Computed values

With r²SCAN, we obtain for a neutral vacant titanium site (Va_Ti) (site 3 of 3) in ordered Zr0.25Ti0.75Fe (space group P4/mmm, tetragonal) (relative to the pure elements, supercell of 32 atoms) a formation enthalpy of 4.57 eV. Calculations on a neutral Ir interstitial in Sc5Ir3 (space group P-1) (32-atom cell, Sc-rich) with HSE (remark: doubtful: it includes the strain energy of another functional's geometry) yield a formation enthalpy of 1.83 eV. With GAM, we obtain for a neutral vacant oxygen site (Va_O) (site 4 of 7) in H2Ti6O13 (space group C2/m, monoclinic) (relative to the pure elements, supercell of 42 atoms) (remark: doubtful: it includes the strain energy of another functional's geometry) a formation enthalpy of 4.80 eV. Calculations on a neutral Sb vacancy (site 5 of 5) in In6GaAs2Sb5 (space group Cm) (42-atom cell, from the pure elements) with GGA-PBEsol (remark: doubtful) yield a formation enthalpy of 1.84 eV. With r²SCAN, we obtain for a neutral vacant molybdenum site (Va_Mo) (site 2 of 2) in Ta3Mo2 (space group P4/mmm, tetragonal) (supercell size: 40 atoms, chemical potential limit: Ta-rich) a formation enthalpy of 2.94 eV. With SevenNet-l3i5 (machine-learned potential), we obtain for a neutral Ca-on-Mg antisite (next to 2 Ca, 3 In and 5 Mg) in Ca3Mg7In4 (space group P-1) (28-atom cell, from the pure elements) a formation enthalpy of 0.16 eV. With HSE, we obtain for a neutral vacant aluminum site (Va_Al) (next to 2 Al, 2 As and 4 P) in ordered AlP0.5As0.5 (space group C2/m, monoclinic) (relative to the pure elements, supercell of 32 atoms) (remark: doubtful: it includes the strain energy of another functional's geometry) a formation enthalpy of 2.13 eV. Calculations on a neutral vacant lanthanum site (Va_La) (9-fold site) in La8PtGe5 (space group I-4, tetragonal) (relative to the pure elements, supercell of 28 atoms) with HSE (remark: doubtful: it includes the strain energy of another functional's geometry) yield a formation enthalpy of 3.26 eV. Calculations on a neutral Si vacancy (site 7 of 8) in GeSi11 (space group Fmm2) (36-atom cell, Ge-rich) with r²SCAN yield a formation enthalpy of 3.71 eV. Calculations on a neutral vacant cobalt site (Va_Co) in CoMoP2 (space group P6_3/mmc, hexagonal) (relative to the pure elements, supercell of 32 atoms) with GGA-PBEsol yield a formation enthalpy of 1.33 eV. With r²SCAN, we obtain for a neutral yttrium antisite on the zinc site (Y_Zn) in YRuZn2 (space group I4/mmm, tetragonal) (relative to the pure elements, supercell of 32 atoms) a formation enthalpy of 1.35 eV. Calculations on a neutral antimony antisite on the indium site (Sb_In) (site 1 of 2) in Pd12In3Sb (space group P4/mmm, tetragonal) (relative to the pure elements, supercell of 32 atoms) with r²SCAN+SOC (remark: doubtful: it includes the strain energy of another functional's geometry) yield a formation enthalpy of 0.07 eV. Calculations on a neutral vacant carbon site (Va_C) in NaBa4CuC2O10 (space group I-42m, tetragonal) (relative to the pure elements, supercell of 36 atoms) with MACE-MPA-0 (machine-learned potential) yield a formation enthalpy of 6.76 eV. Calculations on a neutral vacant rubidium site (Va_Rb) in RbMg4Bi3 (space group P4/mmm, tetragonal) (relative to the pure elements, supercell of 32 atoms) with PET-OMAD-S (machine-learned potential) yield a formation enthalpy of 1.93 eV. Calculations on neutral helium at an interstitial site (He_i) in Sr2Pt4Si3 (space group C2, monoclinic) (relative to the pure elements, supercell of 36 atoms) with r²SCAN+SOC (remark: doubtful: it includes the strain energy of another functional's geometry) yield a formation enthalpy of 1.15 eV. With r²SCAN, we obtain for a neutral Pd-on-La antisite in La2Ir3PdAl4 (space group P-4m2) (40-atom cell, from the pure elements) a formation enthalpy of 2.60 eV.